First-principles data

ordered CdGeP<sub>1.5</sub>As<sub>0.5</sub> in C2, No. 5 was studied in r2SCAN meta-GGA, where its hole effective mass m<sub>h</sub>* harmonically averaged over directions equals 0.155 mₑ, its arithmetic mean of the Voigt and Reuss shear moduli equals 36.94 GPa, its VRH Young's modulus equals 94.44 GPa, its Voigt-Reuss-Hill Poisson ratio ν<sub>VRH</sub> equals 0.278, its longitudinal sound velocity v<sub>l</sub> (polycrystalline) equals 4.991 km s⁻¹ and its transverse elastic wave velocity in the polycrystal equals 2.767 km s⁻¹.
ordered SrTe<sub>1.5</sub>Se<sub>0.5</sub> in P1, No. 1 was studied in rev-vdW-DF2 (remark: doubtful: it includes the strain energy of another functional's geometry), where its mixing enthalpy with respect to C2/c SrSe<sub>2</sub> and C2/c SrTe<sub>2</sub> equals -1.428 meV atom⁻¹.
Within HSE06 hybrid DFT, an isolated sheet of ordered AuBr<sub>0.5</sub>I<sub>0.5</sub> (remark: doubtful) is found to have an ionization energy of 5.3 eV.
A (100) slab of Zr<sub>5</sub>FePt<sub>2</sub> in Pbam, No. 55 (10.7 Å film) was studied in r2SCAN+rVV10, where its mean density of states in a window of roughly ±0.2 eV centred on E<sub>F</sub> equals 0.756 states/eV per atom.
The Ag<sub>i</sub><sup>0</sup> defect in Sr<sub>2</sub>Pd<sub>3</sub>AgBi<sub>4</sub> in P-4m2, No. 115 (30-atom cell, from the pure elements) was studied in vdW-DF-cx (remark: doubtful: it includes the strain energy of another functional's geometry), where its E<sub>f</sub> equals 0.8 eV.
Within HSE06 hybrid DFT, a (010) slab of MgCdZnTe<sub>3</sub> in Cm, No. 8 (6.7 Å film) is found to have a mean nearest-neighbour (NN) spacing of 2.680 Å, a separation of the film's two opposite outermost atomic planes of 4.928 Å and a minimum interatomic distance of 2.589 Å.
Within PET-OMat-S+D3(BJ) (machine-learned potential), ordered In<sub>0.875</sub>Ga<sub>0.125</sub>S in Cm, No. 8 is found to have a B<sub>0</sub> of 30 GPa.
Within mBEEF, a (10-10) slab of LaScPd<sub>2</sub>Ga<sub>2</sub> in P-3m1, No. 164 (15.4 Å film) (remark: doubtful: it includes the strain energy of another functional's geometry) is found to have a γ<sub>surf</sub> of 1.5 J/m2.